SiH3(NMe2) adsorbed on bare monoclinic ZrO2(-111) (intact molecule, surface coverage 0.75 nm^-2) was studied in r2SCAN+rVV10, where its shortest interfacial N-Zr bond, adsorbate N to substrate Zr equals 2.49 Å, its shortest interfacial H-Zr bond, adsorbate H to substrate Zr equals 2.07 Å, its shortest interfacial Si-O bond, adsorbate Si to substrate O equals 1.68 Å, its largest change in d(Si–H) from the free to the adsorbed molecule equals 0.232 Å, its largest change in d(Si–N) from the free to the adsorbed molecule equals 0.153 Å and its largest change in d(C–N) from the free to the adsorbed molecule equals 0.033 Å.
Within r2SCAN+rVV10, monoclinic (P21/c) Hf0.5Zr0.5O2 with Y on 6.25% of the cation sites and compensating vacancies on 1.56% of the O sites (clamped to the polar phase's (001) plane at -2% biaxial strain, in its own lowest orientation, one quasi-random Hf15Zr15Y2O63 cell) (remark: not checked against measurements) is found to have a smallest of the three pseudocubic lattice parameters of 4.954 Å, a length of the middle pseudocubic axis of 5.157 Å and a max(a_pc, b_pc, c_pc) of 5.384 Å.
The reaction Si-O + H2 → Si-H + H-O of one molecule with one Si-O bond in organosilica glass (SiCOH) with Si:CH3 = 3:2 (model composition Si27C18O45H54) (initial state with the molecule adjacent, one site selected for a low TS, site geometry: d(Si–O) = 1.63 Å, ∠Si–O–Si = 134°, neighbors: 3 O + 1 C (attacked Si), 2 Si (leaving O)) was studied in r2SCAN+rVV10 (remark: the glass is a bond-switching model), where its distance between the attacked Si and the leaving O equals 1.63 Å, its Si–H attack distance (target atom to the attacking atom of the molecule) equals 3.32 Å, its distance of the transferred hydrogen from the incoming molecule's attacking hydrogen equals 0.74 Å and its distance between the leaving O and the transferred H equals 2.55 Å.
Within rev-vdW-DF2, layer of F adatoms on the (110) surface of CoSi2 with mixed Co-Si termination (lateral cell area: 1.21 nm²) (remark: the surface itself rearranges; may be far too high, as forms that rebuild the surface were set aside) is found to have a work function at a coverage of 14.8 per nm² of 6.56 eV, a q_Bader per adsorbate (average, 14.8 nm⁻²) of -0.81 e, a work function at a coverage of 16.5 per nm² of 6.66 eV, a q_Bader per adsorbate (average, 16.5 nm⁻²) of -0.83 e, a work function at a coverage of 17.3 per nm² of 7.21 eV and a q_Bader per adsorbate (average, 17.3 nm⁻²) of -0.80 e.
Within PBEsol on r2SCAN+rVV10 geometries, a free-standing Hf0.5Zr0.5O2 slab (parent phase: monoclinic P21/c, orientation: (-111), cation layers: 5) (alternating Hf/Zr layers, coverage of 1 H2O per 44 Å² surface cell on each side) (remark: not checked against measurements; sensitive to the arrangement of H) is found to have a vacuum-level difference ΔE_vac between the two sides (absolute value) of 0.54 eV.
Within HSE06 on r2SCAN geometries, an O atom (bonded to 3 Ga at 1.86 to 1.93 Å) in amorphous Ga2O3 (defect-free, quenched sample 2) (remark: such values missed their lab check; a learned potential made the glass) is found to have a C_Q (e²qQ/h) of ¹⁷O of 6.09 MHz.
the reaction SiH3N(CH3)2* → N(CH3)2* + SiH3* on Si/Ti-terminated C54-TiSi2(131) (axes a < b < c) was studied in rev-vdW-DF2 (remark: this method missed its lab check), where its forward barrier E_a,fwd, referenced to the adsorbed reactant equals 0.11 eV and its transition-state energy relative to the gas-phase reactant equals -1.74 eV.
Within r2SCAN+rVV10, one N2 molecule in amorphous SiO2 of low density (at one cell's bottleneck, centred 2.66 Å from the nearest atom of the undisturbed glass, closest contact N to O 2.74 Å, at the transition state) (remark: the glass is a bond-switching model; what the saddle joins is unconfirmed; the barrier is only a lower bound for its path; one of the path's saddles is unconfirmed, so the barrier may be too low) is found to have a harmonic wavenumber ν̃ of the highest-frequency guest mode in a rigid glass matrix of 2460 1/cm, a harmonic vibrational frequency of the guest's 2nd highest mode with the glass atoms frozen of 180 1/cm, a 3rd highest harmonic frequency of the guest (host atoms fixed) of 140 1/cm, a 4th highest harmonic vibrational wavenumber of the guest in the rigid glass of 70 1/cm and a 5th highest harmonic vibrational wavenumber of the guest in the rigid glass of 60 1/cm.
RuH2(PF3)3* dissociation into RuH2(PF3)2* and PF3* on Ru(0001) was studied in optB88-vdW//rev-vdW-DF2 (remark: the same calculation in rev-vdW-DF2 missed its lab check; an earlier saddle may be higher), where its forward barrier E_a,fwd, referenced to the adsorbed reactant equals 0.12 eV.
oxygen vacancy in amorphous indium–zinc oxide (In:Zn atomic ratio 1:2) (realization no. 2 of the 156-atom cell) was studied in r2SCAN + transition-state theory (remark: a learned potential made the glass; not checked against measurements; corrected for the glass's own relaxation), where its log D (base 10, D in cm²/s) at 300 °C with E_F pinned at the CBM and trapping in the 0 charge state equals -11.3 and its log D (base 10, D in cm²/s) at 400 °C with E_F pinned at the CBM and trapping in the 0 charge state equals -9.6.
Within transition-state theory on ωB97M-V//r2SCAN+rVV10, the reaction O-[C3H9Si]* + Ru(EtCp)2 → O-Ru(EtCp)* + [C3H9Si]EtCp (Ru(EtCp)2 = bis(ethylcyclopentadienyl)ruthenium) at a full inhibitor layer of (dimethylamino)trimethylsilane (bound by SiMe3(NMe2) + H* → SiC3H9* + C2H7N; 3.4 per nm²) on Si(100)-(2×1) surface with one OH and one H per dimer and all OH groups aligned on one side of the row (lateral cell area 1.18 nm², under 10 Pa of gas) (remark: not checked against measurements; crowded by its periodic images; from a constrained structure, not a true saddle; with estimated vibrations) is found to have an activation energy of the reaction from the adsorbed state, from the local Arrhenius slope at 250 °C of 6.77 eV and a log10(k/s⁻¹) from the adsorbed state at 250 °C of -54.1.
Within ωB97M(2)//PBE0-D3(BJ), the gas-phase reaction AlH2(hfac) → Al(hfac) + H2 (hfac: hexafluoroacetylacetonate) (remark: not checked against measurements) is found to have an enthalpy of reaction at 298 K of 128.4 kJ/mol.
solid Ti(C4H9Se)2(C5H5)2 (C4H9Se has SMILES CC(C)(C)[Se-]) (crystalline molecular solid, C2/c, 2 formula units per primitive unit cell, crystallographic disorder removed in the model) was studied in PBE0-D4//rev-vdW-DF2 (remark: the same calculation in rev-vdW-DF2 missed its lab check on differences between like compounds), where its static sublimation energy without vibrational contributions equals 108.2 kJ/mol, its solid-to-gas enthalpy change at 298 K equals 106.3 kJ/mol and its D4 dispersion contribution to the static sublimation energy equals 124.9 kJ/mol.
Within r2SCAN+rVV10//rev-vdW-DF2, the formation of gas-phase Ir4F20 from crystalline Ir4F20 (hypothetical molecular crystal, P21/c, primitive cell containing 2 f.u., structure prototype: the Rh analog) (remark: the same calculation in rev-vdW-DF2 missed its lab check on differences between like compounds) is found to have a static sublimation energy without vibrational contributions of 161.3 kJ/mol and a solid-to-gas enthalpy change at 298 K of 156.4 kJ/mol.
a Si vacancy with added 4 H near the interface of SiO2 on Si(001) (model 3) (3.4 Å into the Si from interface 1) was studied in DFT (r2SCAN) (remark: one site in one model; a nearby site is lower; a lower state of another sort isn't counted; includes a wider rearrangement of the stack; not checked against measurements), where its reaction energy ΔE for passivation with a reservoir of H2 molecules (Fermi level in the middle of the silicon band gap, negative when exothermic) equals -2.75 eV.
The reaction MoCl5 → MoCl4* + Cl* on amorphous HfO2 with 6.7 OH per nm² (1.19 nm² cell, gas at 10 Pa) was studied in transition-state theory on r2SCAN+rVV10 (remark: this method missed its lab check on sticking probabilities; one patch of a glass that a learned potential made; other bonds change too), where its log10(k_rev/s⁻¹) at 250 °C equals 2.6 and its log10 γ (γ = reaction probability per collision) at 250 °C equals 0.0.